{"compound": "the aqueous equilibrium [Al(H2O)6]³⁺ + CHO2⁻ ⇌ [Al(CHO2)(H2O)5]²⁺ + H2O", "system": "ligand, in any protonation state: formate", "method": "PBE0-D3(BJ)/SMD//B3LYP-D4 with 12 explicit outer waters", "remark": "the same calculation in ωB97M-V/SMD missed its lab check; the method's mean absolute error on like measurements is 2.2 log units", "log10 of the association constant at 25 °C": 2.0}